Simulation summary

## GaIn4Zn (I422), (100) surface, terminated by ZnGa over 2 In
DFT (r2SCAN) results
work function: 4.22 eV

## Zr2Hf2C3 (C2/m), (20-1) surface, terminated by Hf over C
DFT (r2SCAN) results
work function: 3.78 eV

## GaMo4Se8 (F-43m), (111) surface, ending in Mo over 3 Se
DFT (r2SCAN) results
work function: 3.57 eV

## Ti3MnCu2S8 (R-3m), (10-11) surface, terminated by half a layer of Ti over Cu
DFT (r2SCAN) results
work function: 4.46 eV

## TaB (Cmcm), (110) surface, ending in Ta over Ta
DFT (r2SCAN) results
work function: 4.14 eV
lab value: TaB (Cmcm): work function 2.9 eV

## Pr5GeSi2 (I4/mcm), (110) surface, terminated by half a layer of Pr over Si
DFT (r2SCAN) results
work function: 3.17 eV

## Sr7Os4O19 (C2/m), (001) surface, ending in Sr over O
DFT (r2SCAN) results
work function: 2.49 eV

## AlPdPt2 (Fmmm), (001) surface, terminated by PtPd over PtAl
DFT (r2SCAN) results
work function: 4.94 eV